Formula, Case, Theory, Remark, Quadrupole coupling C_Q of ¹⁷O [MHz]
melt-quenched amorphous InGaZnO4 (quench rate 270 K/ps), "O atom (bonded to 2 Ga and 2 Zn; 3.54 Å from the defect) at an O vacancy holding one H (charge -1; as H on metal; the missing O was bonded to 1 In, 1 Ga and 1 Zn; nearest metals Zn at 1.6 Å, In at 2.0 Å, Ga at 2.5 Å, Zn at 3.1 Å and Zn at 3.5 Å)", LAK on r²SCAN geometries, "such values missed their lab check; a learned potential made the glass; it may ionize in a larger cell; metals trap two of the electrons, and in HSE06 such forms are almost never as stable as charge +1; includes a lasting rearrangement of the glass", -2.34